DFT results

compound, symmetry, method, calculated bandgap [eV]
orthorhombic HfSiC2, "Pmm2, #25", DFT (LDA), 0.0